First-principles data

| formula | space group | theory | remark | ΔE$_{f}$ [eV per atom] | experiment |
|---|---|---|---|---|---|
| BaRhGa3 | I4mm | TM | - | -0.49 | - |
| ZnS | P6$_{2}$22, #180 | SCAN+rVV10 | - | -0.80 | ZnS (phase not stated): formation enthalpy = -206 kJ/mol (298 K) |
| SnZrSe$_{4}$ | P2/m, #10 | SOGGA | doubtful: it includes the strain energy of another functional's geometry | -0.77 | - |
| CuGaC4N4 | P-43m | r2SCAN+D3(BJ)-ATM | - | 0.28 | - |
| Ba2Hg3Ga | Pmm2 | BEEF-vdW | - | -0.41 | - |
| PbCd$_{3}$STe$_{3}$ | P3m1, #156 | r2SCAN+SOC | - | -0.49 | - |
| ordered Ga$_{0.75}$Al$_{0.25}$Sb | Pmm2, #25 | DFT-LDA | doubtful: it includes the strain energy of another functional's geometry | -0.12 | - |
| GaPtSc | P6$_{3}$/mmc, #194 | GGA-PBEsol | - | -1.07 | - |